DFT results

crystal  functional  remark  thermochemical threshold energy at 0 K [eV]
reaction Sc(SiH₃)₃(g) + e⁻ → Sc(SiH₃)₂(g) + SiH₃⁻(g)  ωB97M-V//ωB97X-D3(BJ)  not checked against measurements  0.70
gas-phase dissociative electron attachment e⁻ + Ge(tBu)Cl3 → GeCl3 + tBu⁻  r2SCAN-D4//ωB97X-D3(BJ)  not checked against measurements  3.00